Simulation summary

a-SiO2 with F at an areal density of 4.1 × 10¹⁴ cm⁻², etch step (*O)SiF3 + CHF3(g) → *OCHF2 + SiF4(g) (CHF3 breaking the last Si-O back bond; once the site has reacted with 2 HF), surface Si with pre-reaction bonds to F of 1.56, 1.57 and 1.57 Å and to O of 1.60 Å, of which the 1.60 Å one breaks, lateral cell area 1.45 nm²
functional: RPBE//r²SCAN+rVV10
remark: r2SCAN+rVV10 missed its lab check on barriers; a lower path may exist; one patch of a glass that a learned potential made; one site of one small amorphous model; the surface is metastable, as it has a lower form
activation energy Ea with respect to the adsorbed reactant state: 3.69 eV
ΔETS vs. isolated reactants: 3.83 eV
transition-state energy relative to the adsorbed products: 3.65 eV
ΔE_overall (maximum of later-state minus earlier-state energy, incl. desorption): 3.83 eV